DFT results

Crystal & Symmetry & Method & Remark & Maximum atomic magnetic moment μ_max [μ_B] & μ_0M_s [T] & Absolute DOS spin polarization at EF [%] & Energy by which FM order is favored over the best competing order [meV per magnetic atom] \\
\hline
Na3Ni2O6 & C2/m & r2SCAN & the magnetic order is undecided & 0.16 & 0.10 & 100 & 0.8 \\